First-principles data

HSE06 ΔSCF on r²SCAN+rVV10 geometries run on bare Si(111), with adatoms and rest atoms (2×2), Si atom (in Cl3Si; bonded to 3 Cl, and to Si of the surface) of reacted SiCl4 (split into Cl3Si (on Si) and Cl (on Si)), surface coverage 0.65 nm⁻² (remark: not checked against measurements; the real surface's full reconstruction is left out; other products may be lower) finished: XPS chemical shift of Si 2p3/2 vs. Si bonded to 4 Cl in SiCl₄(g) = -2.94 eV
PBEsol ΔSCF on r²SCAN+rVV10 geometries run on bare CoSi2(111), ending in a Si-Co-Si trilayer, Si atom (bonded to 3 H, and to Co and Si of the surface) of intact adsorbed SiH3, coverage 0.91 per nm² (remark: not checked against measurements) finished: work-function-corrected Si 2p3/2 binding energy shift vs. Si with 4 bonded H neighbours in SiH₄ vapour (Φ of the adsorbate-free surface added) = -1.95 eV
PBEsol ΔSCF on r²SCAN+rVV10 geometries run on pristine Pt(111), Si atom (in C5H16NSi2; bonded to N and 3 C) of reacted SiMe3(NHSiMe3) (split into C5H16NSi2 (on Pt) and CH3 (on Pt)), surface coverage 0.94 nm⁻² (remark: not checked against measurements; other products may be lower) finished: core-level Si 2p3/2 binding-energy shift (relative to Si bonded to N and 3 C in gaseous SiMe3(NHSiMe3), after adding the adsorbate-free surface's work function) = 0.36 eV
HSE06 ΔSCF on r²SCAN+rVV10 geometries run on pristine monoclinic HfO₂(-111), Si atom (bonded to 3 H and N; one of 2 alike) of intact adsorbed trisilylamine, surface coverage 0.76 nm⁻² (remark: not checked against measurements; at best metastable, as a reacted form is lower) finished: Si 2p3/2 binding energy shift relative to Si bonded to 3 H and N in gas-phase SiH₃(NSi₂H₆) = -0.63 eV
r²SCAN ΔSCF on r²SCAN+rVV10 geometries run on pristine Ta(110), Si atom (in SiH; bonded to H, and to 4 Ta of the surface) of reacted SiH2Cl2 (split into SiH (on Ta), H (on Ta) and 2 × Cl (on Ta)), surface coverage 0.81 nm⁻² (remark: not checked against measurements; other products may be lower) finished: EB(Si 2p3/2) + Φ(adsorbate-free surface) − EB(Si 2p3/2, Si bonded to 2 H and 2 Cl in SiH₂Cl₂ gas) = -5.84 eV, initial-state ΔBE of Si 2p3/2 (reference: Si bonded to 2 H and 2 Cl in SiH₂Cl₂ vapor, work function of the adsorbate-free surface added) = -2.05 eV, final-state (screening) part of the Si 2p3/2 shift (relative to Si bonded to 2 H and 2 Cl in gaseous SiH2Cl2, after adding the adsorbate-free surface's work function) = -3.79 eV
r²SCAN ΔSCF on r²SCAN+rVV10 geometries run on germanium (100) surface (2×1) whose dimers each carry one hydrogen atom and one OH group, with all the groups on the same side of the row, Si atom (in Cl3Si; bonded to 3 Cl, and to O of the surface) of the adsorbed product of the step O-H* + SiCl4 → O-SiCl3* + HCl, surface coverage 0.78 nm⁻² (remark: not checked against measurements; the product may have lower forms) finished: XPS chemical shift of Si 2p3/2 vs. Si bonded to 4 Cl in SiCl₄(g) = -2.06 eV, Si 2p3/2 BE shift, initial-state part (reference: Si bonded to 4 Cl in gas-phase SiCl₄) = -0.63 eV, final-state term of ΔBE(Si 2p3/2) vs. gas-phase SiCl₄ (reference Si bonded to 4 Cl) = -1.43 eV
RPBE ΔSCF on r²SCAN+rVV10 geometries run on pristine Cu(100), Si atom (bonded to 3 C and Cl) of intact adsorbed SiMe3Cl, surface coverage 0.99 nm⁻² (remark: not checked against measurements; the hole is probably overscreened in this small cell) finished: Si 2p3/2 CLS (reference: Si bonded to 3 C and Cl in gaseous SiMe3Cl, adsorbate-free surface WF added) = -0.89 eV
all-electron r²SCAN ΔSCF on r²SCAN+rVV10 geometries run on gaseous aminotrimethylsilane (SiMe3(NH2)), Si atom (bonded to N and 3 C), isolated molecule finished: XPS chemical shift of Si 2p3/2 vs. Si bonded to 4 H in SiH₄(g) = -1.17 eV
HSE06 ΔSCF on r²SCAN+rVV10 geometries run on pristine GaN(10-10), Si atom (in H4Si2; bonded to 2 H and Si, and to N of the surface; one of 2 alike) of reacted Si2H6 (split into H4Si2 (on N) and 2 × H (on Ga)), surface coverage 1.01 nm⁻² (remark: not checked against measurements; other products may be lower) finished: ΔEB(Si 2p3/2) relative to Si coordinated by 3 H and one Si in Si₂H₆ gas = -0.52 eV
PBEsol ΔSCF on r²SCAN+rVV10 geometries run on (001)-oriented anatase TiO₂ after surface hydroxylation (4.7 × 10¹⁴ terminal OH groups/cm²), Si atom (bonded to C and 3 Cl, and to O of the surface) of intact adsorbed Si(nPr)Cl3, surface coverage 0.78 nm⁻² (remark: not checked against measurements; the real surface's full reconstruction is left out) finished: core-level Si 2p3/2 binding-energy shift (relative to Si bonded to C and 3 Cl in gaseous Si(nPr)Cl3) = -1.12 eV
HSE06 ΔSCF on r²SCAN+rVV10 geometries run on β-Si₃N₄(0001) slab terminated by 6.0 NH₂ and 6.0 NH per square nanometer of surface, Si atom (in Cl4Si2; bonded to 3 Cl and Si) of the adsorbed product of the step N-Si(SiCl3)Cl2* + H → N-Si(SiCl3)Cl* + HCl (earlier: Si2Cl6 binds at N-H and loses Cl as HCl; SiCl3 = trichlorosilyl), surface coverage 0.67 nm⁻² (remark: not checked against measurements; the product may have lower forms) finished: ΔEB(Si 2p3/2) relative to Si coordinated by 3 Cl and one Si in Si₂Cl₆ gas = -2.09 eV
PBEsol ΔSCF on r²SCAN+rVV10 geometries run on bare α-Al2O3(0001), Si atom (in C2H6ClSi; bonded to 2 C and Cl, and to O of the surface) of reacted SiMe2Cl2 (split into C2H6ClSi (on O) and Cl (on Al)), coverage 0.73 per nm² (remark: not checked against measurements; other products may be lower) finished: core-level Si 2p3/2 binding-energy shift (relative to Si bonded to 2 C and 2 Cl in gaseous SiMe2Cl2) = -1.21 eV